DFT results

Compound  Symmetry  Case  Functional  Result
BeIn2SnAs2P2  C2  at 3 GPa  r²SCAN  lowest Γ-point phonon frequency excluding acoustic modes (imaginary reported as negative) 71.27 cm⁻¹
LiCaBi  P63mc  -  PBEsol  lowest Γ-point phonon frequency excluding acoustic modes (imaginary reported as negative) 29.00 cm⁻¹
SiGe  Imm2  -  PBEsol  lowest Γ-point phonon frequency excluding acoustic modes (imaginary reported as negative) 94.57 cm⁻¹
RuCoNiAl3  P4mm  (110) plane strained biaxially by +2%  MACE-MPA-0 (machine-learned potential)  lowest Γ-point phonon frequency excluding acoustic modes (imaginary reported as negative) 108.4 cm⁻¹
In3AuBi4  I-42m  -  HSE06  lowest Γ-point phonon frequency excluding acoustic modes (imaginary reported as negative) 25.32 cm⁻¹
V2Pb  I4/mmm  -  HSE06  lowest Γ-point phonon frequency excluding acoustic modes (imaginary reported as negative) 145.6 cm⁻¹
ScLiSTe  R-3m  -  PBEsol  lowest Γ-point phonon frequency excluding acoustic modes (imaginary reported as negative) 63.09 cm⁻¹; average high-frequency dielectric constant 8.701; long-wavelength index of refraction (isotropic average) 2.950
TaO  R-3m  4 GPa  vdW-DF3-opt1  lowest Γ-point phonon frequency excluding acoustic modes (imaginary reported as negative) 196.8 cm⁻¹